Relaxed structures from a DFT study of Sb on As's site at the Ga core of the perfect 60° dislocation in GaAs (F-43m)

They can include metastable forms and reference structures, such as a clean host or a free molecule. Learned potentials proposed many of the starting structures, and made any amorphous part.

The defect in the dipole's cell (As287Ga288Sb, charge -1, net moment 1 μB), relaxed in r2SCAN:
576
Lattice="18.9511 -19.7375 -0.8986 22.6495 19.7375 0.508 0 0 16.0337" pbc="T T T"
As 24.809 -0.426 -0.229
As 23.009 -3.708 0.007
Ga 18.332 -2.88 -0.004
Ga 25.312 -2.861 0.006
Ga 23.179 -6.171 0.139
As 16.097 -3.755 0.085
As 20.648 -16.859 0.209
Ga 23.026 -16.027 0.206
As 23.187 -13.561 0.235
As 25.6 -10.284 0.229
Ga 20.926 -9.452 0.221
As 20.872 -6.992 0.161
As 27.946 -6.942 0.203
Ga 16.265 -6.195 0.223
Sb 30.368 -3.39 0.168
Ga 16.13 -16.03 0.267
As 16.278 -13.577 0.327
Ga 25.55 -12.772 0.252
Ga 18.58 -12.739 0.265
As 18.622 -10.284 0.266
Ga 27.944 -9.452 0.27
Ga 30.307 -6.087 0.276
Ga 14.066 -9.482 0.387
As 14.01 -7.059 0.39
Ga 11.644 -3.019 0.417
As 11.138 -0.644 0.387
As 11.783 -10.291 0.513
Ga 33.018 -2.694 0.502
Ga 9.473 -6.37 0.623
As 7.161 -7.049 0.728
As 9.47 -3.987 0.746
As 40.44 -0.434 0.661
As 33.566 -0.28 0.721
Ga 35.956 0.458 0.68
As 36.473 2.879 0.836
Ga 5.172 -2.855 0.878
Ga 1.206 0.443 1.047
Ga 32.129 3.967 1.012
Ga 34.44 7.04 0.963
As 5.712 -0.44 1.074
Ga 8.136 0.33 1.069
As 8.822 2.742 1.138
As 32.127 6.357 1.065
As 29.893 3.112 1.167
Ga 29.812 10.281 1.168
Ga 11.357 3.449 1.268
As 11.315 6 1.251
Ga 13.651 6.92 1.331
Ga 27.558 7.081 1.254
As 13.658 9.439 1.278
As 27.519 9.501 1.266
Ga 25.331 13.592 1.344
Ga 25.441 3.749 1.419
As 18.403 6.151 1.411
As 25.309 6.194 1.359
Ga 20.709 6.983 1.408
As 20.669 9.444 1.38
Ga 16.002 10.268 1.351
Ga 22.972 10.284 1.356
As 23.028 12.74 1.383
As 16.07 12.757 1.355
Ga 18.429 13.56 1.399
As 25.506 16.043 1.422
As 14.443 -0.545 1.544
As 16.251 2.833 1.465
As 23.206 2.863 1.509
Ga 18.552 3.686 1.494
As 18.636 16.023 1.458
Ga 21.005 16.867 1.468
As 21.355 -0.44 1.75
Ga 16.671 0.385 1.668
Ga 23.61 0.423 1.736
As 28.247 -0.323 1.802
As 19.514 -3.717 2.022
Ga 21.788 -2.88 1.983
Ga 30.279 0.886 2.043
As 26.57 -3.654 2.07
Ga 14.93 -2.929 2.071
Ga 19.539 -16.022 2.222
Ga 22.039 -12.734 2.24
As 22.091 -10.269 2.228
Ga 24.421 -9.453 2.224
As 17.418 -7.014 2.227
As 24.387 -6.977 2.159
Ga 19.696 -6.171 2.157
Ga 26.716 -6.135 2.186
Ga 28.88 -2.72 2.214
As 17.206 -16.88 2.258
As 19.71 -13.563 2.262
Ga 15.179 -12.731 2.346
As 29.118 -10.322 2.294
Ga 17.481 -9.46 2.276
As 31.485 -6.911 2.326
As 15.197 -10.296 2.375
Ga 12.869 -6.265 2.413
As 12.748 -3.853 2.4
Ga 10.637 -9.522 2.541
Ga 33.861 -6.124 2.453
As 34.058 -3.639 2.525
As 10.613 -7.124 2.599
Ga 36.481 -2.862 2.58
As 36.997 -0.429 2.678
Ga 39.369 0.421 2.676
Ga 6.073 -6.206 2.757
Ga 8.461 -3.094 2.793
Ga 32.58 0.721 2.763
As 6.159 -3.775 2.857
Ga 35.459 3.785 2.863
As 35.537 6.209 2.945
As 2.278 -0.413 3.046
As 33.167 3.083 2.982
As 9.05 -0.728 3.096
Ga 4.654 0.437 3.077
As 5.207 2.864 3.107
Ga 7.654 3.619 3.138
Ga 30.991 7.116 3.094
As 30.963 9.518 3.15
Ga 28.76 3.909 3.186
As 7.759 6.11 3.162
As 28.712 6.318 3.241
Ga 10.139 6.888 3.235
As 12.668 2.704 3.31
Ga 12.494 10.305 3.271
Ga 26.391 10.31 3.286
As 26.425 12.746 3.332
Ga 13.144 0.234 3.427
As 26.587 2.933 3.434
Ga 14.987 3.634 3.427
As 14.878 6.119 3.359
As 21.879 6.161 3.417
Ga 17.205 6.965 3.402
Ga 24.157 7.011 3.368
As 17.18 9.442 3.365
As 24.11 9.46 3.352
Ga 19.508 10.264 3.384
As 19.574 12.729 3.401
Ga 21.902 13.567 3.397
Ga 24.437 16.892 3.442
As 19.762 2.858 3.523
Ga 22.036 3.705 3.498
As 22.105 16.025 3.462
As 17.893 -0.447 3.719
Ga 20.152 0.411 3.714
Ga 27.023 0.522 3.746
As 24.808 -0.426 3.784
As 22.997 -3.709 4.022
Ga 18.331 -2.88 4.005
Ga 25.296 -2.867 4.027
Ga 23.177 -6.171 4.147
As 16.096 -3.755 4.093
As 20.649 -16.858 4.218
Ga 23.027 -16.025 4.215
As 23.19 -13.559 4.244
As 25.605 -10.276 4.238
Ga 20.925 -9.453 4.23
As 20.871 -6.993 4.17
As 27.955 -6.921 4.214
Ga 16.265 -6.195 4.231
As 30.332 -3.43 4.217
Ga 16.124 -16.034 4.275
As 16.276 -13.58 4.335
Ga 25.553 -12.766 4.26
Ga 18.579 -12.74 4.274
As 18.621 -10.285 4.275
Ga 27.952 -9.44 4.278
Ga 30.296 -5.986 4.286
Ga 14.066 -9.482 4.395
As 14.009 -7.059 4.399
Ga 11.644 -3.018 4.425
As 11.138 -0.644 4.397
As 11.783 -10.291 4.521
Ga 32.885 -2.728 4.505
Ga 9.473 -6.37 4.631
As 7.161 -7.049 4.737
As 40.442 -0.434 4.672
As 33.521 -0.312 4.73
Ga 35.928 0.444 4.688
As 9.471 -3.988 4.754
As 36.465 2.869 4.845
Ga 5.172 -2.855 4.887
Ga 32.131 3.966 5.02
Ga 34.44 7.04 4.971
As 5.713 -0.44 5.083
Ga 8.137 0.33 5.078
Ga 1.207 0.444 5.057
As 8.823 2.742 5.147
As 32.127 6.357 5.074
As 29.893 3.117 5.174
Ga 29.812 10.281 5.177
Ga 11.357 3.449 5.277
As 11.315 5.999 5.261
Ga 13.652 6.917 5.342
Ga 27.558 7.081 5.262
As 13.661 9.434 5.293
As 27.519 9.501 5.274
Ga 25.439 3.754 5.432
As 18.404 6.151 5.42
As 25.308 6.198 5.37
Ga 20.709 6.983 5.417
As 20.669 9.444 5.389
Ga 16.003 10.27 5.361
Ga 22.972 10.284 5.364
As 23.028 12.74 5.392
As 16.067 12.758 5.365
Ga 18.428 13.557 5.408
Ga 25.331 13.592 5.353
As 25.506 16.043 5.431
As 16.251 2.833 5.474
As 23.205 2.864 5.518
Ga 18.552 3.686 5.503
As 18.642 16.02 5.475
Ga 21.01 16.866 5.48
As 14.442 -0.545 5.553
Ga 16.671 0.385 5.676
Ga 23.607 0.423 5.744
As 21.353 -0.439 5.759
As 28.266 -0.352 5.787
As 19.509 -3.718 6.032
Ga 21.782 -2.88 5.995
Ga 30.274 0.89 6.043
As 26.598 -3.653 6.066
Ga 14.929 -2.93 6.08
Ga 28.948 -2.764 6.144
Ga 19.538 -16.022 6.23
Ga 22.039 -12.734 6.249
As 22.091 -10.269 6.236
Ga 24.422 -9.452 6.232
As 17.417 -7.015 6.235
As 24.386 -6.977 6.167
Ga 19.695 -6.172 6.166
Ga 26.712 -6.131 6.193
As 17.203 -16.881 6.266
As 19.709 -13.564 6.27
As 29.119 -10.318 6.302
Ga 17.48 -9.461 6.284
As 31.477 -6.887 6.319
Ga 15.178 -12.731 6.354
As 15.196 -10.297 6.384
Ga 12.868 -6.265 6.421
As 12.747 -3.853 6.408
Ga 10.637 -9.522 6.549
Ga 33.855 -6.12 6.463
As 34.023 -3.637 6.514
As 10.612 -7.124 6.608
Ga 36.459 -2.861 6.578
As 36.986 -0.431 6.684
Ga 39.362 0.422 6.683
Ga 6.074 -6.206 6.765
Ga 8.462 -3.095 6.801
Ga 32.568 0.721 6.776
As 6.161 -3.775 6.865
Ga 35.458 3.783 6.87
As 33.166 3.08 6.991
As 35.537 6.208 6.953
As 9.05 -0.728 7.105
As 2.279 -0.413 7.055
Ga 4.654 0.438 7.085
As 5.207 2.865 7.115
Ga 7.654 3.62 7.146
Ga 30.991 7.115 7.102
Ga 28.759 3.909 7.194
As 7.76 6.112 7.17
As 28.711 6.318 7.25
Ga 10.14 6.891 7.244
As 30.963 9.517 7.158
As 12.668 2.704 7.319
Ga 12.488 10.321 7.27
Ga 26.392 10.31 7.294
As 26.425 12.745 7.341
Ga 13.144 0.234 7.436
As 26.594 2.918 7.435
Ga 14.987 3.633 7.436
As 14.879 6.118 7.369
As 21.879 6.161 7.426
Ga 17.205 6.965 7.41
Ga 24.157 7.013 7.377
As 17.181 9.442 7.374
As 24.111 9.461 7.362
Ga 19.509 10.263 7.393
As 19.574 12.728 7.41
Ga 21.902 13.567 7.406
As 19.761 2.858 7.532
Ga 22.035 3.705 7.506
As 22.106 16.024 7.473
Ga 24.439 16.892 7.452
As 17.892 -0.447 7.728
Ga 20.15 0.411 7.722
Ga 27.039 0.498 7.738
As 24.813 -0.429 7.787
As 23.007 -3.708 8.024
Ga 18.327 -2.881 8.013
Ga 25.313 -2.867 8.024
As 16.093 -3.756 8.102
As 20.648 -16.858 8.226
Ga 23.027 -16.025 8.223
As 25.606 -10.275 8.246
Ga 20.925 -9.453 8.238
As 20.871 -6.993 8.178
As 27.957 -6.919 8.22
Ga 16.264 -6.196 8.24
Ga 23.177 -6.17 8.155
As 30.342 -3.435 8.195
Ga 16.123 -16.035 8.284
As 16.275 -13.58 8.343
As 23.19 -13.558 8.252
Ga 25.554 -12.765 8.268
Ga 18.578 -12.741 8.282
As 18.621 -10.285 8.283
Ga 27.952 -9.437 8.287
Ga 30.3 -5.986 8.292
Ga 14.066 -9.482 8.403
As 14.009 -7.06 8.407
Ga 11.644 -3.019 8.434
As 11.139 -0.644 8.405
As 11.783 -10.291 8.53
Ga 32.883 -2.734 8.512
Ga 9.473 -6.37 8.64
As 7.161 -7.049 8.745
As 40.437 -0.434 8.678
As 33.518 -0.315 8.739
Ga 35.924 0.442 8.698
As 9.471 -3.988 8.763
Ga 5.175 -2.855 8.895
As 36.464 2.868 8.853
Ga 32.131 3.965 9.028
Ga 34.44 7.04 8.979
As 5.713 -0.44 9.091
Ga 8.137 0.331 9.086
Ga 1.204 0.444 9.064
As 32.127 6.356 9.082
As 8.823 2.743 9.155
As 29.894 3.113 9.182
Ga 29.812 10.281 9.185
Ga 11.357 3.449 9.285
As 11.315 6.001 9.268
Ga 13.651 6.923 9.348
Ga 27.558 7.08 9.271
As 13.658 9.443 9.294
As 27.52 9.499 9.283
Ga 25.442 3.747 9.431
As 18.404 6.151 9.428
As 25.309 6.193 9.375
Ga 20.709 6.982 9.425
As 20.67 9.443 9.397
Ga 16.002 10.272 9.368
Ga 22.973 10.284 9.373
As 23.029 12.739 9.4
As 16.065 12.76 9.372
Ga 18.425 13.558 9.415
Ga 25.332 13.592 9.361
As 25.51 16.042 9.439
As 16.251 2.831 9.482
As 23.206 2.863 9.524
Ga 18.552 3.685 9.512
As 18.629 16.022 9.475
Ga 21.001 16.867 9.485
As 14.443 -0.545 9.562
Ga 16.671 0.384 9.685
Ga 23.608 0.422 9.746
As 21.353 -0.44 9.764
As 28.266 -0.354 9.789
As 19.51 -3.718 10.037
Ga 21.783 -2.881 9.995
As 26.597 -3.653 10.069
Ga 14.929 -2.93 10.089
Ga 28.948 -2.766 10.116
Ga 30.274 0.887 10.06
Ga 19.538 -16.022 10.238
As 22.091 -10.269 10.244
Ga 24.422 -9.453 10.24
As 17.417 -7.015 10.244
As 24.386 -6.977 10.175
Ga 19.695 -6.172 10.174
Ga 26.712 -6.132 10.198
As 17.203 -16.881 10.275
As 19.709 -13.564 10.279
Ga 22.039 -12.734 10.257
As 29.119 -10.318 10.31
Ga 17.48 -9.461 10.292
As 31.477 -6.887 10.327
Ga 15.178 -12.731 10.363
As 15.197 -10.296 10.392
Ga 12.869 -6.266 10.43
As 12.748 -3.853 10.417
Ga 33.855 -6.12 10.472
As 34.023 -3.638 10.522
Ga 10.637 -9.522 10.558
As 10.612 -7.124 10.616
Ga 36.46 -2.861 10.585
As 36.986 -0.431 10.692
Ga 39.362 0.422 10.691
Ga 6.074 -6.206 10.774
Ga 8.462 -3.095 10.81
Ga 32.57 0.721 10.784
As 6.16 -3.775 10.874
Ga 35.458 3.784 10.878
As 33.167 3.081 10.999
As 35.537 6.208 10.961
As 9.05 -0.728 11.113
As 2.279 -0.413 11.061
Ga 4.654 0.438 11.093
As 5.207 2.865 11.123
Ga 30.991 7.116 11.11
Ga 7.654 3.62 11.154
Ga 28.763 3.907 11.203
As 7.76 6.112 11.178
As 30.963 9.518 11.166
As 12.668 2.703 11.327
As 28.712 6.317 11.258
Ga 10.14 6.891 11.252
Ga 12.488 10.321 11.277
Ga 26.392 10.309 11.303
As 26.425 12.745 11.349
Ga 13.145 0.234 11.444
As 26.592 2.925 11.44
Ga 14.988 3.632 11.443
As 14.88 6.116 11.373
As 21.88 6.161 11.434
Ga 17.205 6.965 11.418
Ga 24.159 7.009 11.384
As 17.181 9.442 11.38
As 24.111 9.458 11.37
Ga 19.509 10.263 11.4
As 19.575 12.728 11.415
Ga 21.903 13.567 11.413
As 19.763 2.858 11.54
Ga 22.037 3.704 11.513
As 22.109 16.024 11.474
Ga 24.44 16.892 11.457
As 17.894 -0.447 11.736
Ga 20.153 0.411 11.729
Ga 27.028 0.511 11.73
As 24.808 -0.428 11.79
As 22.998 -3.709 12.027
Ga 18.332 -2.881 12.022
Ga 25.298 -2.869 12.021
As 16.097 -3.755 12.111
As 20.649 -16.858 12.233
Ga 23.027 -16.025 12.231
Ga 20.925 -9.453 12.246
As 20.87 -6.993 12.186
As 27.955 -6.922 12.226
Ga 16.265 -6.195 12.248
Ga 23.177 -6.172 12.163
As 30.331 -3.43 12.172
Ga 16.124 -16.034 12.293
As 23.189 -13.559 12.26
Ga 25.553 -12.767 12.277
Ga 18.579 -12.74 12.291
As 18.621 -10.285 12.291
As 25.605 -10.276 12.254
Ga 27.952 -9.441 12.296
Ga 30.295 -5.987 12.299
As 16.276 -13.58 12.352
Ga 14.067 -9.481 12.412
As 14.01 -7.059 12.416
Ga 11.644 -3.019 12.443
As 11.138 -0.645 12.413
As 11.783 -10.29 12.538
Ga 32.887 -2.73 12.521
Ga 9.473 -6.37 12.648
As 40.442 -0.434 12.683
As 33.522 -0.312 12.747
Ga 35.93 0.444 12.707
As 7.161 -7.049 12.754
As 9.471 -3.988 12.772
Ga 5.172 -2.855 12.903
As 36.465 2.87 12.862
Ga 32.133 3.969 13.035
Ga 34.441 7.041 12.988
As 5.712 -0.44 13.099
Ga 8.135 0.33 13.094
Ga 1.207 0.444 13.071
As 32.128 6.359 13.09
As 8.822 2.742 13.163
As 29.896 3.119 13.194
Ga 29.812 10.281 13.194
Ga 11.357 3.448 13.293
As 11.315 5.999 13.276
Ga 27.558 7.08 13.279
As 13.663 9.432 13.295
As 27.519 9.5 13.291
Ga 25.443 3.745 13.443
As 18.404 6.151 13.436
As 25.31 6.191 13.385
Ga 13.653 6.915 13.352
Ga 20.709 6.982 13.433
As 20.669 9.444 13.405
Ga 16.003 10.27 13.375
Ga 22.972 10.283 13.381
As 23.028 12.74 13.408
As 16.068 12.758 13.379
Ga 18.429 13.556 13.421
Ga 25.331 13.592 13.37
As 25.506 16.043 13.447
As 16.251 2.833 13.49
As 23.207 2.863 13.533
Ga 18.553 3.685 13.519
As 18.646 16.019 13.472
Ga 21.012 16.866 13.487
As 14.443 -0.545 13.57
Ga 16.672 0.385 13.694
As 21.356 -0.44 13.774
As 28.246 -0.315 13.781
Ga 23.611 0.423 13.755
As 19.514 -3.717 14.048
Ga 21.789 -2.881 14.007
Ga 28.883 -2.717 14.036
As 26.572 -3.654 14.062
Ga 14.93 -2.93 14.097
Ga 30.279 0.889 14.054
Ga 19.54 -16.022 14.246
Ga 24.421 -9.454 14.248
As 24.386 -6.978 14.184
Ga 19.696 -6.171 14.183
Ga 26.714 -6.136 14.204
As 17.206 -16.88 14.282
As 19.71 -13.563 14.287
Ga 22.039 -12.734 14.265
As 22.091 -10.269 14.252
As 29.119 -10.322 14.318
Ga 17.481 -9.46 14.301
As 17.418 -7.015 14.252
As 31.489 -6.915 14.32
Ga 15.178 -12.731 14.371
As 15.197 -10.296 14.401
Ga 12.869 -6.265 14.438
As 12.748 -3.853 14.426
Ga 33.863 -6.122 14.481
As 34.065 -3.636 14.516
Ga 10.637 -9.522 14.566
As 10.612 -7.124 14.625
Ga 36.487 -2.864 14.58
As 36.999 -0.43 14.697
Ga 39.369 0.422 14.696
Ga 6.073 -6.206 14.782
Ga 8.461 -3.094 14.818
Ga 32.575 0.72 14.792
As 6.16 -3.775 14.882
Ga 35.458 3.784 14.886
As 33.165 3.083 15.007
As 35.537 6.209 14.97
As 9.05 -0.728 15.121
As 2.278 -0.413 15.071
Ga 4.653 0.437 15.102
As 5.206 2.864 15.132
Ga 30.991 7.116 15.119
Ga 7.653 3.619 15.163
Ga 28.761 3.911 15.213
As 7.759 6.11 15.186
As 30.963 9.518 15.175
As 12.668 2.704 15.335
As 28.711 6.319 15.267
Ga 10.139 6.888 15.259
Ga 12.496 10.304 15.276
Ga 26.392 10.31 15.311
As 14.878 6.119 15.383
As 21.88 6.161 15.442
Ga 17.205 6.965 15.426
Ga 24.158 7.01 15.392
As 17.18 9.442 15.389
As 24.111 9.459 15.378
Ga 19.508 10.264 15.409
As 19.574 12.729 15.425
As 26.425 12.745 15.357
Ga 21.902 13.567 15.422
Ga 13.144 0.234 15.452
As 19.763 2.858 15.549
As 26.594 2.922 15.455
Ga 14.987 3.634 15.452
Ga 22.037 3.704 15.522
As 22.104 16.025 15.486
Ga 24.437 16.892 15.467
As 17.894 -0.447 15.745
Ga 20.154 0.411 15.738
Ga 27.031 0.504 15.759
